Crystal & Space group & Case & experiment & Functional & Remark & Result \\
\hline
beta-Ga2O3 & C2/m & Tc on Ga's site, on the Ga site with 6 O neighbours at a mean 2.00 Å, net spin 1 μB at charge +3 and 2 μB at charge +2, in a metastable form at charge +3 & - & DFT-r2SCAN & one charge would lose its carrier to a band; this method missed its lab check & transition level above valence band (+3/+2) -0.27 eV; transition level below conduction band (+3/+2) 3.29 eV \\
monoclinic ZrO$_2$ & - & Os$_{Zr}$ defect, net spin 1 μB at charge +3 and 2 μB at charge +2 & - & DFT-r2SCAN & the host itself traps this carrier about as well; this method missed its lab check & transition level above valence band (+3/+2) 0.22 eV; transition level below conduction band (+3/+2) 3.93 eV \\
InGaZnO$_4$ (indium gallium zinc oxide) & P2/m, monoclinic & Re$_{Ga}$ defect, with its cations ordered, net spin 0 μB at charge +4 and 1 μB at charge +3 & - & HISS & an unsure charge correction; this method missed its lab check & transition level above valence band (+4/+3) 0.90 eV; transition level below conduction band (+4/+3) 3.14 eV \\
quartz (SiO$_2$) & P3$_2$21, trigonal & V$_{O}$ defect, in its lowest form at each charge & - & DFT-HSE06 & not checked against measurements & transition level above valence band (+2/0) 2.50 eV; pressure coefficient of the transition level's height above the valence band (+2/0) -22 meV/GPa; pressure coefficient of the transition level's depth below the conduction band (+2/0) 127 meV/GPa \\
HfZrO4 & Pc & vacancy of O, on the O site with 2 Hf + 2 Zr neighbours at a mean 2.19 Å, net spin 0 μB at charge 0 and 1 μB at charge -1, in a metastable form at charge 0 & - & DFT-r2SCAN & this method missed its lab check & transition level above valence band (0/-1) 4.23 eV; transition level below conduction band (0/-1) 0.24 eV \\
wurtzite GaN & - & K$_{Ga}$ defect, in its lowest form at each charge & - & DFT-r2SCAN & not checked against measurements & transition level above valence band (-1/-2) 1.18 eV; pressure coefficient of the transition level's height above the valence band (-1/-2) 4 meV/GPa; pressure coefficient of the transition level's depth below the conduction band (-1/-2) 31 meV/GPa \\
diamond-cubic Ge & Fd-3m & Ag on Ge's site, net spin 1 μB at charge -2 and 0 μB at charge -3 & - & DFT-HSE06 & - & transition level above valence band (-2/-3) 0.77 eV; transition level below conduction band (-2/-3) 0.02 eV \\
interstitial Cu in amorphous Ta$_2$O$_5$ & - & mean over cells' lowest sites & - & HSE06 on r2SCAN geometries & not checked against measurements; a learned potential made the glass & transition level above valence band (+2/+1) 2.72 eV \\
Ti on Mo's site in free-standing monolayer 2H-MoS2 & - & - & - & DFT-HSE06 & such values missed their lab check & transition level above valence band (-1/-2) 1.87 eV; transition level below conduction band (-1/-2) 0.35 eV; transition level relative to the vacuum level (-1/-2) -4.50 eV \\
zinc-blende ZnSe & F-43m & Ge on Se's site & - & DFT-HSE06 & the host's gap may be too narrow & transition level above valence band (0/-1) 1.43 eV; transition level below conduction band (0/-1) 0.99 eV; transition level above valence band (-1/-2) 2.03 eV; transition level below conduction band (-1/-2) 0.39 eV \\
Dy2O3 & Ia-3 & S on O's site & - & DD-RSH-CAM & an unsure finite-size correction; the host's gap may be too wide; 4f levels left out & transition level above valence band (+6/+2) 1.97 eV; transition level below conduction band (+6/+2) 4.77 eV \\
HfO2 & Pca21 & interstitial Pd & - & G₀W₀@r2SCAN + r2SCAN relaxation energies & a lower state may be missing; less sure for a partly filled d or f shell; the host's gap may be too narrow; not converged with the cell's size; not checked against measurements & transition level above valence band (+2/+1) 2.46 eV; transition level above valence band (+1/0) 2.88 eV; transition level above valence band (0/-2) 4.93 eV \\
zinc-blende GaP & - & Ga$_{i}$ defect, in its lowest form at each charge & - & DD-r2SCAN & not checked against measurements & transition level above valence band (+2/+1) 0.59 eV; pressure coefficient of the transition level's height above the valence band (+2/+1) -18 meV/GPa; pressure coefficient of the transition level's depth below the conduction band (+2/+1) 1 meV/GPa \\
zinc-blende GaAs & F$\bar{4}$3m, cubic & Cu$_{Ga}$ defect, in its lowest form at each charge & GaAs (F-43m): defect level above the valence band = 0.15 eV (for Cu, double acceptor, first ionization level) & DFT-r2SCAN & - & transition level above valence band (-1/-2) 0.42 eV; pressure coefficient of the transition level's height above the valence band (-1/-2) 7 meV/GPa; pressure coefficient of the transition level's depth below the conduction band (-1/-2) 104 meV/GPa \\
W-substitutional Zr in freestanding ML 2H-WSe$_2$ & - & - & - & r2SCAN+rVV10+SOC & such values missed their lab check & transition level above valence band (0/-1) 0.44 eV; transition level below conduction band (0/-1) 0.97 eV; transition level relative to the vacuum level (0/-1) -4.65 eV; transition level above valence band (-1/-2) 1.23 eV; transition level below conduction band (-1/-2) 0.18 eV; transition level relative to the vacuum level (-1/-2) -3.86 eV \\
zincite (ZnO) & - & As$_{Zn}$ defect & - & G₀W₀@r2SCAN + r2SCAN relaxation energies & an unsure finite-size correction; the host's gap may be too narrow; not converged with the cell's size; not checked against measurements & transition level above valence band (+3/+1) 1.93 eV \\